Computed values

According to DD-PBE0 on HSE06 geometries, the Mg–Zn complex (Mg_In–Zn_In) in bixbyite indium sesquioxide (charge -1, spin 1/2, on the In site with 6 O at a mean 2.18 Å and the In site with 6 O at a mean 2.19 Å, about C1 symmetry) (remark: this charge is never the stable one) has a sum of In atomic spin populations of -0.02 electrons, a sum of Mg atomic spin populations of -0.01 electrons, a sum of O atomic spin populations of 1.02 electrons and a sum of Zn atomic spin populations of 0.00 electrons.